First-principles data

Formula	Space group	Case	Theory	Mean outward displacement of first-shell atoms from the defect site [angstrom]	Displacement d_max of the most displaced host atom [angstrom]
Ti₂MnRh₂CuGa₂	P4̄m2, #115	neutral V_Cu, 32-atom cell	r²SCAN	-0.022	0.084